DFT results

- amorphous InGaZnO4 surface with an OH density of 6.9 nm⁻², etch step *In + *OH + HF(g) + HF(g) → *In-F + HF(g) + H2O(g) (HF turning OH into H2O, with a second HF as the proton's relay, with its F going to In), 1.16 nm² cell: r2SCAN+rVV10 (remark: one patch of a glass that a learned potential made; the surface is metastable, as it has a lower form) bond distance of the new In–F bond in the final state 2.02 angstrom